Calculated properties

Ca3Mg3In8 (space group C2/m), Va_Mg⁰ (next to 6 In and 2 Mg), supercell size: 28 atoms
functional: r2SCAN meta-GGA
D(E) averaged from about 0.4 eV below to about 0.4 eV above EF: 0.323 states/eV per atom

(110)-oriented MnFe3Ni surface (space group I4mm), 5.9 Å thin film
functional: HSE06 hybrid DFT
D(E) averaged from about 0.2 eV below to about 0.2 eV above EF: 0.280 states/eV per atom
spin polarization near the Fermi level: -23.79 %
maximum site-projected spin moment: 3.597 Bohr magnetons